First-principles data

orthorhombic In3Sc7 in Immm
functional: r2SCAN
atomic volume: 23.2 Å³/atom